Calculated properties

Q: What does HSE give for 2H-BaNiO3 in P6_3/mmc, no. 194 (+1.5% biaxial strain in the (10-10) plane)?
A: The calculated direct band gap is 3.194 eV.

Task: estimate the GGA-PBEsol result for Cs2Rb2K3NaS4 in Fmm2, no. 42.
Answer: total (electronic + ionic) dielectric constant 10.6